CuAu-I ordered InGaAs2 in P-4m2, #115, pair made of a Si dopant on an In site and a vacant Ga site, In and Ga in alternate (001) planes (the real alloy is mostly random), charge -2, atom: As with 1 Si at 2.36 Å, 1 Ga at 2.49 Å and 1 In at 2.63 Å, 2.4 Å from the defect by r²SCAN ΔSCF (remark: such values missed their lab check; one k-point can split like atoms by about 0.3 eV) => As 3d XPS chemical shift relative to the defect-free host -0.56 eV, initial-state contribution to the As 3d core-level shift relative to the perfect crystal -0.60 eV, ΔEB(As 3d) due to final-state effects (vs. the pristine host) 0.04 eV